TlReO4 in I41/a, no spin / HSE06 / heat of formation -1.50 eV atom⁻¹
Cs$_{2}$LiScCl$_{6}$ in R$\bar{3}$m, No. 166 / PBE / heat of formation -2.12 eV atom⁻¹
GdCo$_{2}$Ni$_{4}$Si$_{4}$ in Amm2, No. 38 / r²SCAN / average volume per atom 12.4 Å³/atom
Mn$_{2}$Cu$_{3}$Al in P6$_{3}$/mmc, No. 194 / r²SCAN / density 6.84 g/cm³ / cohesive energy (E$_{coh}$) 3.81 eV atom⁻¹ / electronic DOS g(E$_{F}$) 0.19 per eV per atom
Tl$_{2}$GeTe$_{3}$ in P2$_{1}$/c, No. 14 / r2SCAN+rVV10 / rigidity modulus 10 GPa / modulus of elasticity 25 GPa
Fe$_{3}$NiAs$_{4}$ in Pm, No. 6 / r²SCAN / largest site-resolved magnetic moment 2.16 μ_B / magnetization 0.19 T / abs(P(E$_{F}$)) 55 %
La2MgH2 in I4/mmm / r2SCAN+D3 / heat of formation -0.47 eV atom⁻¹
SbAsO$_{4}$ in P2$_{1}$/m, No. 11 / HSE06 / calculated energy band gap 4.70 eV
Na$_{3}$Co$_{2}$O$_{5}$ in C2, No. 5 / r2SCAN+U / average volume per atom 9.8 Å³/atom
K$_{2}$Fe$_{5}$O$_{10}$ in R3, No. 146 / the learned potential PET-OMATPES, at its own relaxed structure and not DFT's / volume after relaxation with a machine learning potential 11.58 Å³/atom / MLIP formation energy (MLIP-relaxed structures) -1.455 eV atom⁻¹ / machine-learned force field energy above the hull of competing phases at MLFF-optimised geometries 123 meV atom⁻¹
MnFeGe in P4/nmm / r²SCAN / average volume per atom 13.6 Å³/atom
CeBC3 in Pbam / PBE / average volume per atom 10.7 Å³/atom
RuPt$_{3}$ in Pm$\bar{3}$m, No. 221 / PBE / density 18.80 g/cm³ / decomposition energy ΔE$_{d}$ (compound minus competing phases) 64 meV atom⁻¹ / cohesive energy (E$_{coh}$) 5.78 eV atom⁻¹ / electronic DOS g(E$_{F}$) 1.60 per eV per atom
EuCo$_{2}$As$_{2}$ in I4/mmm, No. 139 / PBE / heat of formation -0.67 eV atom⁻¹
Ba3In2S5I2 in I4/mmm / r²SCAN / calculated energy band gap 0.00 eV
La3Pt2Si6 in P-4m2 / r²SCAN / heat of formation -0.90 eV atom⁻¹
HgFe$_{2}$TaO$_{6}$ in P$\bar{1}$, No. 2 / r2SCAN+U / largest site-resolved magnetic moment 3.89 μ_B / magnetization 0.00 T / energy of the lowest non-ferromagnetic order relative to the ferromagnetic state -103 meV per magnetic atom
α′-NaV$_{2}$O$_{5}$ / r²SCAN / density 3.51 g/cm³ / decomposition energy ΔE$_{d}$ (compound minus competing phases) -19 meV atom⁻¹ / cohesive energy (E$_{coh}$) 5.65 eV atom⁻¹ [experiment: NaV2O5 (α', Pmn21): density 3.47 g/cm³ (X-ray density from lattice constants)]
Cs$_{2}$NaFe$_{3}$O$_{6}$ in C2, No. 5 / r²SCAN / heat of formation -1.76 eV atom⁻¹
Cs$_{2}$AlH$_{3}$ in P6$_{3}$mc, No. 186 / r²SCAN / ε$_{elec}$ from r2SCAN 4.33
NiSc2TiO6 in R3 / r2SCAN+U / average volume per atom 10.9 Å³/atom
LuMn2O5(OH) in Cm / r²SCAN / density 6.39 g/cm³ / decomposition energy ΔE$_{d}$ (compound minus competing phases) 3 meV atom⁻¹ / cohesive energy (E$_{coh}$) 5.38 eV atom⁻¹
LiCuO$_{2}$ in Cmcm, No. 63 / r2SCAN+rVV10 / average volume per atom 10.3 Å³/atom
Nb$_{2}$Pb$_{15}$Se$_{3}$ in P$\bar{6}$m2, No. 187 / r²SCAN / calculated energy band gap 0.00 eV